Calculations on a Si dangling bond (backed by two Si and one Ge, a centre of the Pb family) with B in place of the Si near the interface of SiO2 on Si0.5Ge0.5(001) strained to Si (0.9 Å into the Si0.5Ge0.5 from interface 1) with HSE06 (remark: one site in one model; this method missed its lab check) yield an isotropic 11B hyperfine parameter at the most spin-polarized atom in charge state -1 of 62.5 MHz.